Computed values

Within r2SCAN, Ag3 Al4 Ba2 Zn1 in P-4m2, no. 115 is found to have a R(450 nm) of 48 %, a R(550 nm) of 66 %, a R(633 nm) of 66 % and a R(650 nm) of 66 %.

ScTiFe4 in F-43m was studied in r2SCAN, where its R(450 nm) equals 53 %, its R(550 nm) equals 60 %, its R(633 nm) equals 64 % and its R(650 nm) equals 63 %.

La2 Mg2 Zn15 in R-3m, no. 166 was studied in r2SCAN, where its R(450 nm) equals 69 %, its R(550 nm) equals 71 %, its R(633 nm) equals 68 % and its R(650 nm) equals 68 %.

Within r2SCAN, Ag5 Al2 in C2/m, no. 12 is found to have a R(450 nm) of 64 %, a R(550 nm) of 68 %, a R(633 nm) of 69 % and a R(650 nm) of 70 %.

Within r2SCAN, In1 Mg3 Ni1 in C2/m, no. 12 is found to have a R(450 nm) of 69 %, a R(550 nm) of 67 %, a R(633 nm) of 67 % and a R(650 nm) of 68 %.

C1 Hf1 Sb1 Ti1 in P63mc, no. 186 was studied in r2SCAN, where its R(450 nm) equals 40 %, its R(550 nm) equals 54 %, its R(633 nm) equals 55 % and its R(650 nm) equals 54 %.

Within r2SCAN, As3 Rh4 Sr2 Zn1 in P-4m2, no. 115 is found to have a R(450 nm) of 51 %, a R(550 nm) of 55 %, a R(633 nm) of 51 % and a R(650 nm) of 52 %.

Within r2SCAN, Al1 Co2 Sn3 Y2 in Cm, no. 8 is found to have a R(450 nm) of 51 %, a R(550 nm) of 50 %, a R(633 nm) of 51 % and a R(650 nm) of 51 %.

Mg5Rh2 in P63/mmc was studied in r2SCAN, where its R(450 nm) equals 54 %, its R(550 nm) equals 59 %, its R(633 nm) equals 61 % and its R(650 nm) equals 61 %.

Al2 Ba1 Cu3 in Cmcm, no. 63 was studied in r2SCAN, where its R(450 nm) equals 49 %, its R(550 nm) equals 54 %, its R(633 nm) equals 54 % and its R(650 nm) equals 54 %.

Within r2SCAN, Ag1 Ga1 Zn3 in Cmcm, no. 63 is found to have a R(450 nm) of 79 %, a R(550 nm) of 76 %, a R(633 nm) of 73 % and a R(650 nm) of 73 %.

Within r2SCAN, Ag2 Ca5 Pd1 in Pbam, no. 55 is found to have a R(450 nm) of 57 %, a R(550 nm) of 66 %, a R(633 nm) of 72 % and a R(650 nm) of 72 %.

Bi1 In2 Mg1 in P4/mmm, no. 123 was studied in r2SCAN+rVV10, where its R(450 nm) equals 77 %, its R(550 nm) equals 70 %, its R(633 nm) equals 72 % and its R(650 nm) equals 73 %.

Within r2SCAN, Pd1 Sc1 Sn1 in P-62c, no. 190 is found to have a R(450 nm) of 50 %, a R(550 nm) of 51 %, a R(633 nm) of 53 % and a R(650 nm) of 53 %.

Within r2SCAN, Ba2 Pd2 Sn1 in Fdd2, no. 43 is found to have a R(450 nm) of 41 %, a R(550 nm) of 49 %, a R(633 nm) of 58 % and a R(650 nm) of 58 %.

Within r2SCAN, Ca3 Rh2 Sn7 in Cmmm, no. 65 is found to have a R(450 nm) of 49 %, a R(550 nm) of 48 %, a R(633 nm) of 51 % and a R(650 nm) of 53 %.

Mg4PtAg3 in P4/mmm was studied in r2SCAN, where its R(450 nm) equals 74 %, its R(550 nm) equals 76 %, its R(633 nm) equals 78 % and its R(650 nm) equals 78 %.

Ag4 Ga4 Mg5 in I4/m, no. 87 was studied in r2SCAN, where its R(450 nm) equals 81 %, its R(550 nm) equals 80 %, its R(633 nm) equals 79 % and its R(650 nm) equals 79 %.

Within r2SCAN, Zr5NbC6 in C2/m is found to have a R(450 nm) of 41 %, a R(550 nm) of 41 %, a R(633 nm) of 42 % and a R(650 nm) of 43 %.

Within r2SCAN, TaV2B in Cmcm is found to have a R(450 nm) of 51 %, a R(550 nm) of 52 %, a R(633 nm) of 54 % and a R(650 nm) of 54 %.

Within r2SCAN, Pd3 Rh1 in I4/mmm, no. 139 is found to have a R(450 nm) of 70 %, a R(550 nm) of 74 %, a R(633 nm) of 74 % and a R(650 nm) of 74 %.

Al3 Cu1 Y1 in Pnma, no. 62 was studied in r2SCAN, where its R(450 nm) equals 60 %, its R(550 nm) equals 60 %, its R(633 nm) equals 60 % and its R(650 nm) equals 60 %.

Within r2SCAN, CaIrGaAl3 in Pmma is found to have a R(450 nm) of 57 %, a R(550 nm) of 55 %, a R(633 nm) of 53 % and a R(650 nm) of 51 %.

Mg1 Y5 Zn6 in Immm, no. 71 was studied in r2SCAN, where its R(450 nm) equals 53 %, its R(550 nm) equals 49 %, its R(633 nm) equals 50 % and its R(650 nm) equals 50 %.

Within r2SCAN, Ca1 Pt2 Sr1 Zn2 in P-3m1, no. 164 is found to have a R(450 nm) of 50 %, a R(550 nm) of 53 %, a R(633 nm) of 49 % and a R(650 nm) of 49 %.

Au1 Pt3 Si4 Sr2 in P-4m2, no. 115 was studied in r2SCAN, where its R(450 nm) equals 49 %, its R(550 nm) equals 59 %, its R(633 nm) equals 63 % and its R(650 nm) equals 64 %.

P2 S1 Y3 in P-3m1, no. 164 was studied in r2SCAN, where its R(450 nm) equals 29 %, its R(550 nm) equals 25 %, its R(633 nm) equals 19 % and its R(650 nm) equals 17 %.

Within r2SCAN, Ca3 N3 Ni4 Si4 in I4/mmm, no. 139 is found to have a R(450 nm) of 32 %, a R(550 nm) of 33 %, a R(633 nm) of 33 % and a R(650 nm) of 33 %.

Within r2SCAN, Ga1 Hf1 Sc1 Zn1 in F-43m, no. 216 is found to have a R(450 nm) of 50 %, a R(550 nm) of 56 %, a R(633 nm) of 58 % and a R(650 nm) of 59 %.

Within r2SCAN, Pd2 Sr1 Zn9 in I41/amd, no. 141 is found to have a R(450 nm) of 60 %, a R(550 nm) of 69 %, a R(633 nm) of 73 % and a R(650 nm) of 73 %.

Within r2SCAN, PdCu2Au in Pmmn is found to have a R(450 nm) of 54 %, a R(550 nm) of 61 %, a R(633 nm) of 64 % and a R(650 nm) of 65 %.

Fe5 Ta1 V4 in P4/mmm, no. 123 was studied in r2SCAN, where its R(450 nm) equals 51 %, its R(550 nm) equals 47 %, its R(633 nm) equals 51 % and its R(650 nm) equals 52 %.